Simulation summary

ScRh2Ga [#123] was studied in r2SCAN meta-GGA, where its electric field gradient (EFG) Vzz at scandium nuclei equals -0.09 ×10²¹ V/m², its ηQ(Sc) equals 0.00, its unsigned quadrupole coupling constant (QCC) of Sc equals 0.453 MHz, its highest ν_NQR(Sc) equals 0.097 MHz, its electric field gradient (EFG) Vzz at rhodium nuclei equals -6.75 ×10²¹ V/m² and its ηQ(Rh) equals 0.33.
SrLa3Ga2 [#26] was studied in r2SCAN meta-GGA, where its electric field gradient (EFG) Vzz at strontium nuclei equals 2.65 ×10²¹ V/m², its ηQ(Sr) equals 0.79, its unsigned quadrupole coupling constant (QCC) of Sr equals 19.6 MHz and its highest ν_NQR(Sr) equals 3.09 MHz.
Mg3Rh2Ag2 [Cmmm] was studied in r2SCAN meta-GGA, where its electric field gradient (EFG) Vzz at rhodium nuclei equals 2.10 ×10²¹ V/m², its ηQ(Rh) equals 0.33, its electric field gradient (EFG) Vzz at silver nuclei equals -6.17 ×10²¹ V/m² and its ηQ(Ag) equals 0.76.
Within r2SCAN meta-GGA, La2MgCo [#123] is found to have an electric field gradient (EFG) Vzz at lanthanum nuclei of -2.24 ×10²¹ V/m², a ηQ(La) of 0.00, an unsigned quadrupole coupling constant (QCC) of La of 11.2 MHz, a highest ν_NQR(La) of 2.40 MHz, an electric field gradient (EFG) Vzz at magnesium nuclei of -0.38 ×10²¹ V/m² and a ηQ(Mg) of 0.00.
Sc5Pd6Cu [#71] was studied in r2SCAN meta-GGA, where its electric field gradient (EFG) Vzz at copper nuclei equals 1.11 ×10²¹ V/m², its ηQ(Cu) equals 0.84, its unsigned quadrupole coupling constant (QCC) of Cu equals 5.88 MHz and its highest ν_NQR(Cu) equals 3.27 MHz.
YCoNiP2 [#119] was studied in r2SCAN meta-GGA, where its electric field gradient (EFG) Vzz at nickel nuclei equals -1.17 ×10²¹ V/m², its ηQ(Ni) equals 0.00, its unsigned quadrupole coupling constant (QCC) of Ni equals 4.60 MHz, its highest ν_NQR(Ni) equals 2.30 MHz, its electric field gradient (EFG) Vzz at phosphorus nuclei equals 6.30 ×10²¹ V/m² and its ηQ(P) equals 0.15.
Ti2FePd [#123] was studied in r2SCAN meta-GGA, where its electric field gradient (EFG) Vzz at palladium nuclei equals -5.11 ×10²¹ V/m², its ηQ(Pd) equals 0.00, its unsigned quadrupole coupling constant (QCC) of Pd equals 81.6 MHz and its highest ν_NQR(Pd) equals 24.5 MHz.
Within r²SCAN+rVV10, KCuZrTe2Se [#63] is found to have an electric field gradient (EFG) Vzz at potassium nuclei of 0.65 ×10²¹ V/m², a ηQ(K) of 0.08, an unsigned quadrupole coupling constant (QCC) of K of 0.949 MHz, a highest ν_NQR(K) of 0.475 MHz, an electric field gradient (EFG) Vzz at copper nuclei of 1.87 ×10²¹ V/m² and a ηQ(Cu) of 0.78.
Cs4CaGe3Br12 [Im-3m] was studied in r²SCAN+rVV10, where its electric field gradient (EFG) Vzz at cesium nuclei equals 0.47 ×10²¹ V/m², its ηQ(Cs) equals 0.00, its unsigned quadrupole coupling constant (QCC) of Cs equals 0.039 MHz, its highest ν_NQR(Cs) equals 0.008 MHz, its electric field gradient (EFG) Vzz at calcium nuclei equals 0.00 ×10²¹ V/m² and its electric field gradient (EFG) Vzz at germanium nuclei equals 1.41 ×10²¹ V/m².
Ac(CN2)F [#63] was studied in r2SCAN meta-GGA, where its electric field gradient (EFG) Vzz at actinium nuclei equals 22.6 ×10²¹ V/m², its ηQ(Ac) equals 0.44, its electric field gradient (EFG) Vzz at carbon nuclei equals -4.16 ×10²¹ V/m², its ηQ(C) equals 0.02, its electric field gradient (EFG) Vzz at nitrogen nuclei equals 1.14 ×10²¹ V/m² and its ηQ(N) equals 0.78.
La2ScPd9 [#123] was studied in r2SCAN meta-GGA, where its electric field gradient (EFG) Vzz at lanthanum nuclei equals -1.10 ×10²¹ V/m², its ηQ(La) equals 0.00, its unsigned quadrupole coupling constant (QCC) of La equals 5.46 MHz, its highest ν_NQR(La) equals 1.17 MHz, its electric field gradient (EFG) Vzz at scandium nuclei equals -0.14 ×10²¹ V/m² and its ηQ(Sc) equals 0.00.
Rh2FeSn [I4/mmm] was studied in r2SCAN meta-GGA, where its electric field gradient (EFG) Vzz at rhodium nuclei equals 1.70 ×10²¹ V/m², its ηQ(Rh) equals 0.00, its electric field gradient (EFG) Vzz at iron nuclei equals -1.28 ×10²¹ V/m², its ηQ(Fe) equals 0.00, its electric field gradient (EFG) Vzz at tin nuclei equals -2.82 ×10²¹ V/m² and its ηQ(Sn) equals 0.00.